{"formula": "Ta2PSbS2", "sg": "Cm", "xc": "DFT-PBE", "near-Fermi-level density of states (DOS, window half-width ≈ 0.2 eV) [states/eV per atom]": 0.339}
{"formula": "palladium metaarsenate", "sg": "P-31m, no. 162", "xc": "DFT (LDA)", "remark": "doubtful: it includes the strain energy of another functional's geometry", "ΔEf [eV per atom]": -1.17}
{"formula": "MgCu2-type SrAl2", "sg": "Fd-3m, no. 227", "xc": "DFT-PBE", "mean atomic volume [Å3/atom]": 23.8}
{"formula": "ZnCd2WN4", "sg": "Pc, no. 7", "case": "(001) biaxial strain, ε = -1.5%", "xc": "DFT-PBE", "calculated direct band gap [eV]": 1.761}
{"formula": "CaZnGeSb2", "sg": "P-6m2", "xc": "DFT (LDA)", "mean atomic volume [Å3/atom]": 27.4}
{"formula": "MgSnO2", "sg": "P4/nmm, no. 129", "xc": "SCAN", "remark": "doubtful: it includes the strain energy of another functional's geometry", "ΔEf [eV per atom]": -2.01}
{"formula": "WMoCo2Al4", "sg": "Pmm2, no. 25", "xc": "DFT-PBE", "remark": "not the ground state", "cell parameter a [angstrom]": 3.509, "unit cell dimension b [angstrom]": 3.859, "lattice constant c [angstrom]": 8.234, "theoretical density [g/cm^3]": 7.531, "avg. NN distance rNN [angstrom]": 2.589, "min. Co–1NN distance [angstrom]": 2.564}
{"formula": "Fe2Co5Ni3", "sg": "P3m1, no. 156", "xc": "DFT-PBEsol", "theoretical density [g/cm^3]": 9.206, "avg. NN distance rNN [angstrom]": 2.434, "cell parameter a [angstrom]": 2.451, "lattice constant c [angstrom]": 20.19, "mean distance between the nickel site and the 12 closest atoms [angstrom]": 2.454}